Simulation summary

formula  space group  system  theory  result
SnMg7  Fm-3m  +1% biaxial strain in the (001) plane  r²SCAN  N(E) within ~0.2 eV of E_F 0.363 states/eV per atom; energy relative to the unstrained structure 1.064 meV/atom; mean in-plane normal stress in the tension-positive convention 0.683 GPa
NbS2  -  sheet  PBEsol  N(E) within ~0.2 eV of E_F 0.611 states/eV per atom
Sc4TeS2  Cmcm  +1.5% biaxial strain in the (010) plane, other dimensions held  PBEsol  N(E) within ~0.4 eV of E_F 0.622 states/eV per atom; energy relative to the unstrained structure 5.228 meV/atom; mean in-plane normal stress in the tension-positive convention 2.846 GPa
Sc3As4  I-43d  -  HSEsol  computed E_g 0.0 eV